Computed values

Compound & Symmetry & Case & Functional & Electron-phonon coupling constant λ & Electrons' mean free path at 300 K [nm] \\
\hline
SrZn$_{2}$ intermetallic & Imma, no. 74 & with the lattice vectors of SrAl$_{2}$ & r2SCAN meta-GGA & 0.733 & 3.416 \\